tetragonal Ga1 Mo1 O4 (space group I4_1md), (110) surface plane, 9.2 Å thick film by r2SCAN → mean distance to the nearest neighbour 1.873 Å, distance between the film's outermost nuclei 8.791 Å, shortest distance between two atoms 1.775 Å